crystal  symmetry  case  functional  remark  result  experiment
cubic ZrN  -  +4.5% biaxial strain in the (110) plane  vdW-DF  -  density of states within about 0.2 eV of the Fermi energy 0.359 states/eV per atom; mean Fermi velocity ⟨v$_{F}$⟩ 9.288 10⁵ m/s; E$_{strain}$ 64.45 meV per atom; average of the two in-plane principal stresses (tension taken as positive) 17.31 GPa  -
CuY$_{2}$SnS$_{6}$  P$\bar{6}$m2  -  PW91  doubtful: it includes the strain energy of another functional's geometry  E$_{form}$ -1.05 eV per atom  -
Pt$_{2}$SSe$_{3}$  Pm  Pm order with 33% unlike pairs  r2SCAN+D3(BJ)  -  average volume per atom 20.5 Å³/atom  -
YRe$_{2}$SiC  Cmcm  +2% biaxial strain in the (001) plane  SevenNet-0 (machine-learned potential)  -  average volume per atom 16.0 Å³/atom  -
W$_{2}$SSe$_{3}$  P3m1  -  DFT-LDA  doubtful: it includes the strain energy of another functional's geometry  ΔE relative to the Pmn21 configuration 3.688 meV per atom  -
wurtzite ZnS  -  -  PBE0  -  calculated E$_{gap}$ 3.97 eV  band gap = 3.91 eV (2H, 2 K, gap at Gamma)
zinc-blende SnC  F$\bar{4}$3m  -  DFT-LDA  doubtful: it includes the strain energy of another functional's geometry  total-energy difference E − E_R3m 0.74 meV per atom  -
W$_{4}$S$_{3}$Se$_{5}$  Cm  +0.75% biaxial strain in the (100) plane  CHGNet 0.3.0+D3(BJ) (machine-learned potential)  -  E$_{strain}$ 1.300 meV per atom; average of the two in-plane principal stresses (tension taken as positive) 1.593 GPa  -
ScInN$_{2}$  R$\bar{3}$m  -  DFT-LDA  -  harmonic mean of the directional hole effective masses 0.406 m₀  -
Cu$_{4}$NH  P$\bar{4}$3m  -1.2% biaxial strain in the (001) plane  PET-OMat-S (machine-learned potential)  without LO-TO splitting  highest optical phonon frequency at Γ 1221 cm^-1  -
MgPb$_{3}$ZnTe$_{5}$  Cm  -  HSE06@PBE  -  calculated direct band gap 0.913 eV  -
SnReS$_{3}$Se  P3m1  +1.2% uniaxial strain along [0001]  optB86b-vdW  -  density of states within about 0.2 eV of the Fermi energy 0.508 states/eV per atom  -